First-principles data

BaV2As2 (space group I4/mmm)
functional: r²SCAN
reflection dip wavelength λ_dip: 610 nm
reflectance at the dip minimum: 28 %

CsGdZnO3 (space group Cmcm)
functional: r²SCAN
cell volume per atom: 18.6 Å^3/atom